DFT results

Within HSE06, monoclinic sodium cerium zirconium selenide Na3Ce2ZrSe6 [C2/m, no. 12] is found to have a calculated minimum direct band gap of 0.59 eV. tetragonal intermetallic Pd9CuAl2 [P4/mmm, no. 123] was studied in r2SCAN, where its size of the Al NMR quadrupolar coupling CQ equals 0.578 MHz and its maximum aluminum nuclear quadrupole resonance (NQR) frequency equals 0.174 MHz. Within r2SCAN+rVV10, monoclinic C18H14N8 [P2_1/c, no. 14] is found to have a minimum H–N interatomic distance of 1.01 Å, a minimum C–H interatomic distance of 1.08 Å, a minimum C–N interatomic distance of 1.17 Å and a C–C nearest-neighbor distance of 1.38 Å. Within r2SCAN, rhombohedral magnesium titanium tantalum nitride Mg3TiTa3N8 [R-3m, no. 166] is found to have an imaginary dielectric function ε2 (interband only) at 0.5 eV of 4.3, an imaginary dielectric function ε2 (interband only) at 0.75 eV of 1.6, an imaginary dielectric function ε2 (interband only) at 1 eV of 1.9, an imaginary dielectric function ε2 (interband only) at 1.25 eV of 0.45, an imaginary dielectric function ε2 (interband only) at 1.5 eV of 0.13 and an imaginary dielectric function ε2 (interband only) at 2 eV of 0.29. Within r2SCAN, orthorhombic intermetallic NbFeNiIr [Pmmm, no. 47] is found to have an average volume per atom of 13 Å3/atom. monoclinic ordered ScHf0.5Ti0.5As2 [P2/m, no. 10] was studied in r2SCAN, where its average atomic basin volume of scandium from Bader analysis equals 11.0 Å3, its average atomic basin volume of hafnium from Bader analysis equals 13.9 Å3, its average atomic basin volume of titanium from Bader analysis equals 11.1 Å3 and its average atomic basin volume of arsenic from Bader analysis equals 27.3 Å3. orthorhombic intermetallic Sr2LaIr [Amm2, no. 38] was studied in r2SCAN+rVV10, where its imaginary dielectric function ε2 (interband only) at 3 eV equals 7.5 and its imaginary dielectric function ε2 (interband only) at 5 eV equals 4.1. monoclinic potassium beryllium protactinium sulfide KBePaS4 [P2_1/m, no. 11] was studied in r2SCAN shifted to the HSE06 gap, where its RI (long-wavelength limit) equals 2.54, its electronic part of the relative permittivity (εel) equals 6.46, its 589 nm refractive index equals 3.11, its optical birefringence (λ → ∞) equals 0.274, its Δn at 589 nm equals 1.080 and its energy at which direct absorption first reaches 1 per micrometre equals 1.93 eV.